Simulation summary

* thermal ALD of CuAl2 on Al-terminated θ-CuAl2(001) from Cu(hfac)(vtms), then Al(CH3CH(CH2)CH3)3, doses: 10 Pa for 2 s then 100 Pa for 10 s, with 5 s purges, hfac: hexafluoroacetylacetonate, vtms: vinyltrimethylsilane, SiC5H12: a mean-field microkinetic model on rev-vdW-DF2 (worse than guessing on published processes) (remark: this model missed its lab check; the model has no sink for the precursor's carbon, so any that stays limits growth; saturation is unsure, as dense layers rebuild the surface; the cycles deposit an excess of the co-reactant's metal, with solid C favoured; the co-reactant alone keeps depositing its own metal; not yet steady) net growth per cycle (GPC) of Al at 400 °C 29 atoms/nm², net growth per cycle (GPC) of Cu at 400 °C 0.027 atoms/nm²
* NiAl thermal ALD with alternating Ni(CO)4 and AlH(CH3)2 pulses, Ni(CO)4 first, on Al-terminated NiAl(100), doses: 10 Pa for 2 s then 100 Pa for 10 s, with 5 s purges: a mean-field microkinetic model on r²SCAN+rVV10//rev-vdW-DF2 (worse than guessing on published processes) (remark: this model missed its lab check; growth from the precursor alone may be false; the model has no sink for the precursor's carbon, so any that stays limits growth; saturation is unsure, as dense layers rebuild the surface; the cycles deposit an excess of the co-reactant's metal, with solid C favoured; the co-reactant alone keeps depositing its own metal) net growth per cycle (GPC) of Al at 100 °C 3.2 atoms/nm², net growth per cycle (GPC) of Ni at 100 °C 0.0053 atoms/nm²
* thermal ALD of CuAl on Al/Cu-terminated η2-CuAl(001) (axes b < c < a) from [Cu(Me-amd)]2, then Al(N(CH3)2)3, then H2, doses: 10 Pa for 2 s then 100 Pa for 10 s then 100 Pa for 10 s, with 5 s purges, Me-amd: N,N'-dimethylacetamidinate: a mean-field microkinetic model on r²SCAN+rVV10//rev-vdW-DF2 (worse than guessing on published processes) (remark: this model missed its lab check; growth from the precursor alone may be false; the precursor already loosens a ligand as it lands; the model has no sink for the precursor's carbon, so any that stays limits growth; growth, off the film's composition, with solid AlN favoured; the amount may depend on the film's assumed reach; the co-reactant alone keeps depositing its own metal) net growth per cycle (GPC) of Al at 200 °C 1.4 atoms/nm², net growth per cycle (GPC) of Cu at 200 °C 3.4 atoms/nm²
* RuAl ALD (thermal, substrate: Al-terminated RuAl(100), pulse 1: RuF5, pulse 2: AlH3(N(CH3)3)), doses: 10 Pa for 2 s then 100 Pa for 10 s, with 5 s purges: a mean-field microkinetic model on optB88-vdW//rev-vdW-DF2 (worse than guessing on published processes) (remark: this model missed its lab check; some by-products' volatility is assumed; saturation is unsure, as dense layers rebuild the surface; no growth of RuAl, with solid AlF3 favoured; that may be false, as this functional puts deposition too far uphill) net growth per cycle (GPC) of Al at 100 °C 0.00 atoms/nm², net growth per cycle (GPC) of Ru at 100 °C 0.00 atoms/nm²